Computed values

compound  symmetry  case  method  calculated bandgap energy [eV]
K2SSbScTe3  Pm, monoclinic  +1.2% uniaxial strain along [001]  HSE  1.92
Mn-Fe-Pt compound Mn2FePt9  P-3m1, trigonal  -  PBEsol+DMFT  0.00